Compound	Case	Theory	Remark	Result
bare amorphous InGaZnO4	surface Zn atom (bonded to 3 O, and to N of the adsorbate; 1.5 Å below the adsorbate-free surface's top heavy atom) beside intact adsorbed Hf(NMe2)4, coverage 0.86 per nm²	r2SCAN ΔSCF on r2SCAN+rVV10 geometries	its lab check passed, but had no case like this; one small patch, and a learned potential made the glass; partly dissociated, with a bond stretched by over 18%; its calibration, in a metal, may not carry over	zinc 2p3/2 ionisation energy referred to the adsorbate-free surface's vacuum level after calibration against a single measured line 1027.46 eV
fluorinated wurtzite ZnO(0001), with 5.6 bridging F per nm²	-	r2SCAN ΔSCF on r2SCAN+rVV10 geometries	its lab check passed, but had no case like this; the slab has an unscreened polarization field; its calibration, in a metal, may not carry over	bulk-like Zn 2p3/2 binding energy at about 5 Å depth (vacuum-level reference, calibrated using one measured line) 1026.73 eV